{"compound": "ScPd", "space_group": "Pm-3m, no. 221", "system": "averaged over orientations, single crystal with fully diffuse surfaces", "method": "PBEsol + a Boltzmann size-effect model", "remark": "not checked against measurements; its bulk resistivity comes from a calculation that missed its lab check", "electrical resistivity as a 5 nm thin film at 295 K [micro-ohm cm]": 19.4, "electrical resistivity as a 10 nm thin film at 295 K [micro-ohm cm]": 15.4, "electrical resistivity as a 20 nm thin film at 295 K [micro-ohm cm]": 13.4, "electrical resistivity as a 50 nm thin film at 295 K [micro-ohm cm]": 12.3}
{"compound": "intermediate of the gas-phase ligand exchange CoCp(CO)2 + AlH3 → CoH(CO)2 + AlH2Cp", "system": "singlet, with both the old and the new bonds", "method": "PW6B95-D3(BJ)//ωB97X-D3(BJ)", "remark": "not checked against measurements", "relative enthalpy at 298 K (vs. separated reactants) [kJ mol⁻¹]": -4.3}
{"compound": "the gas-phase reaction TiCp2Cl2 → TiCpCl2 + Cp", "method": "a collision-limit estimate on ωB97M-V//PBE0-D3(BJ)", "remark": "not checked against measurements; unsure, as CCSD(T) disagrees", "upper-bound log10 k(p→∞) at 200 °C, with k in s⁻¹": -1.9, "upper-bound log10 k(p→∞) at 300 °C, with k in s⁻¹": 2.1, "upper-bound log10 k(p→∞) at 400 °C, with k in s⁻¹": 4.9}
{"compound": "monoclinic hafnium(IV) oxide", "system": "hydrogen at an interstitial site (H_i), net spin 0 μB at charge +1 and 1 μB at charge 0, in a metastable form at charge 0", "method": "HISS", "remark": "one charge is never the lowest (negative U); the host also self-traps holes; such values missed their lab check", "vertical emission energy for radiative capture of a hole by the defect in charge state 0 [eV]": 5.10}
{"compound": "RuAl(110) (clean surface)", "system": "N atom (in C2CoNO3; bonded to O and Co, and to Ru of the surface) of reacted Co(CO)3(NO) (split into C2CoNO3 (on Al and Ru) and CO (on Ru)), coverage 1.00 per nm²", "method": "PBEsol ΔSCF on r2SCAN+rVV10 geometries", "remark": "its lab check passed, but had no case like this; other products may be lower", "N 1s binding energy (referenced to the Fermi level, calibrated to one measured line) [eV]": 400.17}
{"compound": "the reaction CH3F* → CH3* + F* on Si-terminated Mo3Si(110)", "method": "RPBE//rev-vdW-DF2", "remark": "not checked against measurements", "energy change of the surface reaction, each species adsorbed on its own [eV]": -1.88}
{"compound": "amorphous In-Ga-Zn oxide (In:Ga:Zn = 1:4:1)", "system": "O atom (bonded to 3 Ga at 1.85 to 1.93 Å), defect-free, quenched sample 2", "method": "LAK on r2SCAN geometries", "remark": "such values missed their lab check; a learned potential made the glass", "electric quadrupole coupling constant C_Q of the O-17 nucleus [MHz]": 3.99}
{"compound": "the reaction BHI* → BI* + H* on Mo(110)", "method": "rev-vdW-DF2", "remark": "not checked against measurements", "energy change of the surface reaction, each species adsorbed on its own [eV]": -0.08}
{"compound": "tetragonal (P42/nmc) ZrO2", "system": "clamped to the polar phase's (001) plane at -3% biaxial strain, in its own lowest orientation", "method": "DFT-PBEsol", "remark": "not checked against measurements", "shortest lattice parameter of the pseudocubic cell [angstrom]": 4.899, "middle pseudocubic lattice parameter [angstrom]": 5.099, "longest edge of the pseudocubic cell [angstrom]": 5.220}
{"compound": "the aqueous cleavage of the P-O bond of [PH(O)2-OCH2CH3]⁻ by OH⁻", "system": "3 further explicit waters, etchant at 1 mol/L, associative path", "method": "DLPNO-CCSD(T)/CBS//B3LYP-D4 plus ωB97M-V/SMD solvation", "remark": "this method missed its lab check; continuum solvation is poor at so high a charge", "free energy of the pre-reaction complex with respect to the isolated reactants at 25 °C [kJ mol⁻¹]": 28.2, "free energy ΔG of the reaction intermediate referenced to infinitely separated reactants (adduct, 25 °C) [kJ mol⁻¹]": 125.7, "Gibbs energy ΔG of the post-reactive complex relative to the reactants at infinite separation (25 °C) [kJ mol⁻¹]": -20.3}
{"compound": "hafnon (hafnium(IV) silicate)", "system": "antimony replacing silicon (SbSi)", "method": "r2SCAN with HSE06 band edges", "remark": "a charge may not be stable; this method missed its lab check on levels", "ZPL energy for hole capture by the 0 charge state [eV]": 3.76, "reorganization energy for hole capture by the q = 0 defect [eV]": 1.57, "average phonon energy for hole capture in charge state 0 [meV]": 54, "S (Huang–Rhys, lower bound) for h⁺ capture at q = 0": 29.1, "classical activation energy for non-radiative capture of a hole by the defect with charge 0 [eV]": 0.75, "spectral width of the emission at T = 300 K (h⁺ capture, initial q = 0) [eV]": 0.78}
{"compound": "gas-phase formation of TaClF4 and HF from TaF5 and HCl by protonolysis", "method": "transition-state theory with Eckart tunneling on PW6B95-D3(BJ)//ωB97X-D3(BJ)", "remark": "the same calculation in ωB97M-V missed its lab check on rates", "log₁₀ of the second-order rate constant (cm³ molecule⁻¹ s⁻¹) in the infinite-pressure limit at 100 °C": -16.5, "log₁₀ of the second-order rate constant (cm³ molecule⁻¹ s⁻¹) in the infinite-pressure limit at 200 °C": -15.7, "log₁₀ of the second-order rate constant (cm³ molecule⁻¹ s⁻¹) in the infinite-pressure limit at 300 °C": -15.2, "log₁₀ of the second-order rate constant (cm³ molecule⁻¹ s⁻¹) in the infinite-pressure limit at 400 °C": -14.8}
{"compound": "Cl substituting for Ni at the (111) twin boundary in MnP-type NiSi", "system": "one solute atom per 1.14 nm²", "method": "DFT-r2SCAN", "remark": "not checked against measurements; the cut leaves faces that lie above the crystal's plain ones", "Rice-Wang change in work of separation per solute atom, solute at its most stable site on either fracture surface (negative if embrittling) [eV]": -5.21, "ΔW_sep (solute at its lowest-energy fracture-surface site) [J/m^2]": -0.73, "ΔE_seg,surf vs substitutional site in bulk NiSi, most stable site on either fracture surface, negative if bound [eV]": -7.02}
{"compound": "a free-standing (101) film of 8 cation layers cut from polar orthorhombic (Pca21) Hf0.5Zr0.5O2", "system": "polar axis c, Hf and Zr in alternate planes, at +1.5% biaxial strain, bare", "method": "r2SCAN on r2SCAN+rVV10 geometries", "remark": "not checked against measurements; it may have no barrier to the lower form; only metastable", "vacuum level difference between the polar faces (positive minus negative) [eV]": -1.65}
{"compound": "[Ag(H2O)4]⁺(aq) + C3H2O4²⁻(aq) ⇌ [Ag(C3H2O4)(H2O)]⁻(aq) + 3 H2O", "system": "ligand, in any protonation state: malonate", "method": "r2SCAN-D4/SMD//B3LYP-D4 with 12 explicit outer waters", "remark": "the same calculation in ωB97M-V/SMD missed its lab check; the method's mean absolute error on like measurements is 1.9 log units", "log₁₀ K_bind (25 °C)": 1.3}
{"compound": "Al(Me-amd)(CH3) adsorbed on Co(0001)", "system": "Me-amd: N,N'-dimethylacetamidinate", "method": "optB88-vdW//rev-vdW-DF2", "remark": "the same calculation in rev-vdW-DF2 missed its lab check", "formation energy relative to Al(s), CH4(g), NH3(g) and H2(g) [eV]": 2.01}
{"compound": "surface decomposition of BBB* to B2* + B* on the Si termination of NiSi2(111)", "method": "r2SCAN+rVV10//rev-vdW-DF2", "remark": "the same calculation in rev-vdW-DF2 missed its lab check; the surface itself rearranges; the top lies below the separated reactants or products", "activation energy (Ea) relative to the adsorbed reactant state [eV]": 0.77}
{"compound": "gaseous CH2OMe", "system": "name: methoxymethyl radical", "method": "ωB97M-V//ωB97X-D3(BJ)", "remark": "not checked against measurements", "vertical ionization energy [eV]": 7.60, "adiabatic electron affinity (rearranged anion) [eV]": 1.77, "vertical electron detachment energy of the rearranged anion [eV]": 1.72}
{"compound": "O vacancy close to the Si(001)/SiO2 interface", "system": "0.0 Å into the Si from interface 1, total charge 0, reaction: Si-Si + HF → Si-F + H-Si", "method": "DFT-r2SCAN", "remark": "one path at one site in one model; an end point may not be fully relaxed; the path dips below its end; not checked against measurements", "final-state energy relative to the isolated neutral site and gas-phase HF [eV]": -0.28}
{"compound": "bond scission in Si3H8* giving SiH3SiHSiH3* + H* on Si-terminated tetragonal MoSi2(112) after adsorption of an additional 16.9 Si atoms nm⁻²", "system": "1.24 nm² cell", "method": "harmonic transition-state theory on RPBE//rev-vdW-DF2", "remark": "the surface itself rearranges; the layer rearranges into a lower form than its reference; the layer has a lower arrangement that the search missed; counts from the reactant's rearranged layer; the reactant is unbound in this method, so this means little", "log10 of the forward rate constant in s⁻¹ at 200 °C": 6.3, "log10 of the forward rate constant in s⁻¹ at 300 °C": 7.2, "log10 of the forward rate constant in s⁻¹ at 400 °C": 7.9}
{"compound": "added Ca atom in a-Al2O3", "system": "Fermi level at mid-gap", "method": "DD-PBE0 on r2SCAN geometries", "remark": "not checked against measurements; a learned potential made the glass", "most stable charge state [e]": 2}
{"compound": "amorphous mixed oxide of indium, gallium and zinc in the atomic proportions 2:2:1", "system": "In atom (bonded to 5 O; 3.12 Å from the defect) at interstitial H (charge -1; as H on metal; nearest metals In at 1.7 Å, In at 3.1 Å, In at 3.2 Å, Ga at 3.4 Å and Ga at 3.5 Å)", "method": "LAK on r2SCAN geometries", "remark": "such values missed their lab check, which had only other elements; a learned potential made the glass; usually not the lowest form at this charge; includes a lasting rearrangement of the glass", "C_Q (e²qQ/h) of ¹¹⁵In [MHz]": -243}
{"compound": "aluminium nitride", "system": "aluminum monovacancy complexed with yttrium replacing aluminum (VAl–YAl), in its lowest form at each charge", "method": "DFT-r2SCAN", "remark": "not checked against measurements", "charge-state -3 relaxation volume, Fermi level pinned to the valence band edge [Å^3]": 17.0, "ΔV_rel (q = -3, EF = EC) [Å^3]": -3.3, "gradient of formation energy against tensile biaxial strain, (001) plane, charge -3, p-type limit (EF at VBM) [meV/%]": -891, "strain derivative of the defect formation energy for uniaxial stress along [100] (tensile strain positive), charge state -3, EF at the VBM, minimum over defect orientations [meV/%]": -334, "upper limit over orientations of the formation energy vs. tensile strain slope, uniaxial stress along [100], charge -3, Fermi energy at the valence band edge [meV/%]": -310}
{"compound": "second intermediate in the aqueous cleavage of the Si-O bond of Si(OH)2-O in the ring Si(OH)2O(Si(OH)2O) (a cluster model of strained SiO2) by water", "system": "3 further explicit waters, in pure water, associative path; at this point: adduct", "method": "B3LYP-D4/C-PCM", "r(Si–O_leaving) [angstrom]": 1.945}
{"compound": "gas-phase dissociation CH2=CHCN⁻ → CH2CCN⁻ + H", "system": "parent molecule: acrylonitrile", "method": "ωB97M-V//ωB97X-D3(BJ)", "remark": "not checked against measurements; more diffuse functions might bind the anion more; the ion is at best metastable; a dipole-bound anion wouldn't show in this basis", "fragmentation energy at 0 K [eV]": 2.48}
{"compound": "the aqueous reaction H2O2 + SiH2(OH)(SnH3) → H2O + SiH2(OH)(OSnH3)", "system": "undissociated molecules at 1 mol/L in pure water, no explicit solvent", "method": "LC-ωPBE-D3(BJ)/SMD//B3LYP-D4", "remark": "checked against only a few measurements", "ΔG of reaction (25 °C) [kJ mol⁻¹]": -452.5}
{"compound": "gaseous Si2HCl5⁻", "system": "doublet, anion of: pentachlorodisilane", "method": "ωB97X-D3(BJ)", "zero-point energy EZP [eV]": 0.469, "lowest harmonic wavenumber ν̃_min [cm⁻¹]": 25, "max. harmonic vib. freq. [cm⁻¹]": 2200}
{"compound": "Mo(CO)6 adsorbed on bare NiAl(110)", "system": "coverage 1.08 per nm², intact", "method": "vdW-DF2", "remark": "at best metastable, as a reacted form is lower in r2SCAN+rVV10", "d_min(C_ads-Ni_surf) [angstrom]": 1.91}
{"compound": "Fe + Cd system (two neutral atoms in free space)", "system": "lowest electronic state found, head-on collision, by centre-of-mass energy", "method": "scalar-relativistic LDA", "remark": "not checked against measurements", "turning-point distance for a collision energy of 1 eV [angstrom]": 1.988, "turning-point distance for a collision energy of 3 eV [angstrom]": 1.841, "turning-point distance for a collision energy of 10 eV [angstrom]": 1.607, "turning-point distance for a collision energy of 30 eV [angstrom]": 1.358, "turning-point distance for a collision energy of 100 eV [angstrom]": 1.076, "turning-point distance for a collision energy of 300 eV [angstrom]": 0.828}
{"compound": "bare W(110)", "system": "reaction [C4H10O3P]H* + MoOCl4 → [C4H10O3P]MoOCl3* + HCl at a full inhibitor layer of butylphosphonic acid (bound by BuPO3H2 → PC4H10O3* + ½ H2; 5.4 per nm²), 1.48 nm² cell, gas at 10 Pa", "method": "transition-state theory on rev-vdW-DF2//r2SCAN+rVV10", "remark": "not checked against measurements; each molecule is taken to wait as the bound ion; from a constrained structure, not a true saddle; its electronic state is in doubt; the adsorbed precursor is ionized, so this holds only at about one per cell; the final products' energy is unknown; with estimated vibrations", "log10 of the net turnover frequency in s⁻¹ at 250 °C, neglecting competing reactions": -20.3, "log10 of the net turnover frequency in s⁻¹ at 400 °C, neglecting competing reactions": -13.2, "log10 of the net turnover frequency in s⁻¹ at 550 °C, neglecting competing reactions": -10.1}
{"compound": "Pd + Re system (two neutral atoms in free space)", "system": "lowest electronic state found, the interaction energy over the bare nuclei's repulsion", "method": "scalar-relativistic r2SCAN", "remark": "not checked against measurements; lacks spin-orbit coupling, which matters here", "interatomic screening function at 1.1 Å separation": 0.00328, "interatomic screening function at 1.2 Å separation": 0.00219, "interatomic screening function at 1.3 Å separation": 0.00145, "interatomic screening function at 1.4 Å separation": 0.000949, "interatomic screening function at 1.5 Å separation": 0.000614, "interatomic screening function at 1.6 Å separation": 0.000384}
{"compound": "Yb substituting for Al at the 180° domain wall on (10-10) in wurtzite AlN", "system": "the zigzag inversion boundary IDB*, charge 0, one defect per 185 Å² of wall, wall moving held flat", "method": "LDA on r2SCAN+rVV10 geometries", "remark": "not checked against measurements", "migration barrier for the domain-wall step through the defect, easier direction [eV]": 5.710, "activation energy for the domain wall to step through the defect (harder direction) [eV]": 5.857, "overall migration barrier of the domain wall past the defect in the easier direction [eV]": 5.864, "maximum cumulative energy rise as the domain wall passes the defect, harder direction [eV]": 5.865, "Eb of the pristine domain wall (same wall area) [eV]": 5.791}